Computed values

When the Ti₅Co(101̄0) surface in P6₃/mmc, no. 194 (t_film = 4.7 Å) is calculated with PBEsol, the surface energy is 1.93 J/m².
We ran LDA on the NiAl₁₂(001) surface in Im3̄, no. 204 (t_film = 7.5 Å) (remark: doubtful: it includes the strain energy of another functional's geometry) and found that its surface energy is 1.09 J/m².
We ran r²SCAN on the BeHgZn₂S₄(112̄0) surface in R3m, no. 160 (t_film = 9.4 Å) and found that its surface energy is 0.31 J/m².
We ran MS2 on the CdHg₂STe₂(100) surface in Cmc2₁, no. 36 (t_film = 13.3 Å) (remark: doubtful: it includes the strain energy of another functional's geometry) and found that its surface energy is 0.13 J/m².
We ran HSE12s on the Ag₂CuIn₄(110) surface in C2/m, no. 12 (t_film = 4.1 Å) (remark: doubtful: it includes the strain energy of another functional's geometry) and found that its surface energy is 0.69 J/m².
We ran PET-OMAD-S (machine-learned potential) on the ordered Zr₀.₇₅Ti₀.₂₅Rh(110) surface in P4/mmm, no. 123 (t_film = 4.4 Å) and found that its surface energy is 1.55 J/m².
We ran PBEsol+SOC on the PdNi₄Cu₄(100) surface in I4/mmm, no. 139 (t_film = 7.6 Å) (remark: doubtful: it includes the strain energy of another functional's geometry) and found that its surface energy is 2.07 J/m².
When the Si₄CGe₃(100) surface in I4̄2m, no. 121 (t_film = 13.1 Å) is calculated with SG4 (remark: doubtful: it includes the strain energy of another functional's geometry), the surface energy is 1.39 J/m².